First-principles data

HISS gives a neutral Se vacancy (V_{Se}) (site 1 of 9) in Pt4HfSe9Te in P3m1 (45-site supercell) a density of states within about 0.4 eV of the Fermi energy of 0.139 states/eV per atom.
r2SCAN predicts that I incorporated on the Te sublattice (I_{Te}) in Cu2SiTe4 in I-42m (dopant: I, 12.5%) has a density of states within about 0.4 eV of the Fermi energy of 0.582 states/eV per atom.
HSE03 gives Pb incorporated on the Sb sublattice (Pb_{Sb}) (site 2 of 3) in Pd3YBa2Sb4 in C222 (on 1 of 12 sublattice sites) a density of states within about 0.4 eV of the Fermi energy of 0.349 states/eV per atom.
PBEsol predicts that a neutral Si vacancy (V_{Si}) in Ge3Si2C in I-4m2 (54-site supercell) has a density of states within about 0.4 eV of the Fermi energy of 0.130 states/eV per atom.
r2SCAN predicts that Mo2V3NbSi4 in Amm2 has a density of states within about 0.4 eV of the Fermi energy of 0.706 states/eV per atom and an excess enthalpy over a mechanical mixture of P4/mbm Nb2MoSi2 and P4/mbm V2MoSi2 of 18.42 meV atom⁻¹.
r²SCAN+rVV10 predicts that Si substituting for N in InAl2NAs2 in Cm (1 in 6) has a density of states within about 0.4 eV of the Fermi energy of 0.139 states/eV per atom.
r2SCAN gives Sr incorporated on the Y sublattice (Sr_{Y}) (site 3 of 3) in Ag4Y3Mg in P4/mmm (on 1 of 12 sublattice sites) a density of states within about 0.4 eV of the Fermi energy of 0.684 states/eV per atom.
HSE06 predicts that Mg incorporated on the Nb sublattice (Mg_{Nb}) in A15 AlNb3 in Pm-3n (on 1 of 24 sublattice sites) has a density of states within about 0.4 eV of the Fermi energy of 0.739 states/eV per atom.
PBEsol predicts that a neutral Ni vacancy (V_{Ni}) (10-fold site) in Ni8Co4Y in C2/m (26-site supercell) has a density of states within about 0.4 eV of the Fermi energy of 1.379 states/eV per atom, a spin polarization P close to the Fermi level of -63.10 %, a total magnetic moment per cell of 19.58 μ_B and a largest local spin magnetic moment μ_spin of 1.630 μ_B.
optB88-vdW predicts that neutral C at an interstitial site (C_{i}) in Ru2CaP2 in I4/mmm (25-site supercell) has a density of states within about 0.4 eV of the Fermi energy of 0.338 states/eV per atom.
r2SCAN gives a neutral Y vacancy in Mg5LaY2 in I4/mmm (40-atom cell) (remark: doubtful: the average over energy may be far from the value at the Fermi level itself, and can even change the other way) a density of states within about 0.4 eV of the Fermi energy of 0.720 states/eV per atom.
r2SCAN gives Sn2Cu4AgPd in Pm a density of states within about 0.4 eV of the Fermi energy of 0.297 states/eV per atom.
PBEsol predicts that a neutral Au vacancy (V_{Au}) in Au2IrSc in P4/mmm (32-site supercell) has a density of states within about 0.4 eV of the Fermi energy of 0.238 states/eV per atom.
HSE06 gives SnCuNi2 in P4/mmm a density of states within about 0.4 eV of the Fermi energy of 0.329 states/eV per atom.
PBEsol+SOC gives Sn2GaPtBa in I4mm a density of states within about 0.4 eV of the Fermi energy of 0.362 states/eV per atom.
r2SCAN predicts that neutral H at an interstitial site (H_{i}) in AlCuNb in I4mm (27-site supercell) has a density of states within about 0.4 eV of the Fermi energy of 0.363 states/eV per atom.
optPBE-vdW gives Al substituting for Ga (8-fold site) in MgNi4Ga3 in R-3m (1 in 12) a density of states within about 0.4 eV of the Fermi energy of 0.499 states/eV per atom.
PBEsol predicts that Pb incorporated on the Ni sublattice (Pb_{Ni}) in gamma′-AlNi3 in Pm-3m (dopant: Pb, 4.17%) has a density of states within about 0.4 eV of the Fermi energy of 0.931 states/eV per atom, a spin polarization P close to the Fermi level of -6.89 %, a total magnetic moment per cell of 1.314 μ_B and a largest local spin magnetic moment μ_spin of 0.103 μ_B.
r²SCAN+SOC predicts that Bi substituting for Ir in NbIr3 in Pm-3m (1 in 24) has a density of states within about 0.4 eV of the Fermi energy of 0.400 states/eV per atom.
HSE06 gives Sn incorporated on the In sublattice (Sn_{In}) (site 5 of 5) in Al2In5N3As4 in R3m (on 1 of 15 sublattice sites) a density of states within about 0.4 eV of the Fermi energy of 0.045 states/eV per atom.
optB86b-vdW predicts that Nb2Hf4C3N3 in P2/m has a density of states within about 0.4 eV of the Fermi energy of 0.280 states/eV per atom.
SG4 gives ZnCu3Mg2 in P6_3/mmc a density of states within about 0.4 eV of the Fermi energy of 0.348 states/eV per atom.
PBEsol predicts that Ge8Si5C3 in Cm has a density of states within about 0.4 eV of the Fermi energy of 0.157 states/eV per atom.
PBEsol predicts that a neutral Ga vacancy (Vac_{Ga}) (site 2 of 2) in Ga3AuV12 in Pmmm (32-site supercell) has a density of states within about 0.4 eV of the Fermi energy of 1.328 states/eV per atom.
vdW-DF-cx predicts that In5PtZr in P4/mmm has a density of states within about 0.4 eV of the Fermi energy of 0.478 states/eV per atom.
r2SCAN predicts that S substituting for P in SrGe2P2 in R-3m (1 in 14) has a density of states within about 0.4 eV of the Fermi energy of 0.190 states/eV per atom.
HSE06 gives B incorporated on the C sublattice (B_{C}) (next to 3 Hf and 3 Nb) in Ti3Nb2Hf2C7 in R-3m (dopant: B, 14.3%) a density of states within about 0.4 eV of the Fermi energy of 0.174 states/eV per atom.
PBEsol predicts that CaAuAl in P4/nmm has a density of states within about 0.4 eV of the Fermi energy of 0.463 states/eV per atom.
HSE03 gives La6AsP2Te3 in P-1 a density of states within about 0.4 eV of the Fermi energy of 0.356 states/eV per atom.
HSE06 gives a neutral La vacancy (13-fold site) in La2RhPtZn4 in Amm2 (32-atom cell) a density of states within about 0.4 eV of the Fermi energy of 0.397 states/eV per atom.
WC predicts that Si incorporated on the Sb sublattice (Si_{Sb}) in SnPt5Sb in P4/mmm (on 1 of 4 sublattice sites) has a density of states within about 0.4 eV of the Fermi energy of 0.348 states/eV per atom.
r2SCAN gives Sb incorporated on the Si sublattice (Sb_{Si}) in δ-Al3FeSi2 in Pbcn (on 1 of 8 sublattice sites) a density of states within about 0.4 eV of the Fermi energy of 0.233 states/eV per atom.